{"formula": "orthorhombic tridymite (SiO₂)", "sg": "No. 20", "case": "+2% uniaxial strain along [010], other dimensions held", "xc": "LDA", "electron band mass [mₑ]": 0.72, "experiment": "SiO2 (amorphous): electron mass 0.5 m_e (film, tunnelling effective mass, thermally grown thin oxide, Fowler-Nordheim tunnelling)"}
{"formula": "monoclinic MoSn₂S₆", "sg": "No. 12", "case": "-2.4% biaxial strain in the (001) plane", "xc": "rev-vdW-DF2", "electronic DOS in a window of about ±0.2 eV centered on the Fermi energy [states/eV per atom]": 0.423, "spin polarization near the Fermi level [%]": 32.75, "max. atomic spin moment ms [μB]": 0.485, "E_strained − E_unstrained [meV per atom]": 8.191, "mean biaxial stress (tension positive) [GPa]": -2.576}